Simulation summary

We ran r2SCAN+rVV10 on a surface Mo atom (bonded to 10 Mo, and to Cl of the adsorbate; level with the adsorbate-free surface's top heavy atom; one of 2 alike) beside intact adsorbed AlMeCl2 on bare Mo(110) (coverage 0.89 per nm²) (remark: at best metastable, as a reacted form is lower) and found that its shortest bond length Mo-Mo is 2.67 Å, its longest bond length Mo-Mo is 3.21 Å and its bond length Mo-Cl (to the adsorbate) is 2.57 Å.